Computed values

DFT (LDA) gives Sc<sub>2</sub>Ni<sub>9</sub>Ga (P4/mmm, tetragonal) a net magnetic moment of 0.06 μB/atom.